Simulation summary

Ba2IrO4 (I4/mmm), (0 0 1) slab, t_film = 13.1 Å by LDA => surface energy 0.58 J/m2
Co2Fe3 (Fmmm), (0 1 0) slab, t_film = 6.0 Å by EAM (force field) => surface energy 1.71 J/m2
CdTe2Zn (P3m1), (11-20) slab, t_film = 8.8 Å by PBEsol => surface energy 0.24 J/m2
AgS3Ta (Pnma), (0 0 1) slab, t_film = 12.3 Å by PBEsol => surface energy 0.17 J/m2
AlGaInN3 (P2_1), (0 0 1) slab, t_film = 9.8 Å by PBE+D3 (remark: doubtful: it includes the strain energy of another functional's geometry) => surface energy 2.29 J/m2
C2NbTi (P4/mmm), (1 1 0) slab, t_film = 11.0 Å by PBEsol => surface energy 1.72 J/m2
Co2SnV (Fm-3m), (1 1 0) slab, t_film = 4.3 Å by PBEsol (remark: doubtful: it includes the strain energy of another functional's geometry) => surface energy 1.85 J/m2
C2SiZr (R3m), (11-20) slab, t_film = 6.6 Å by optB88-vdW (remark: doubtful: it includes the strain energy of another functional's geometry) => surface energy 1.66 J/m2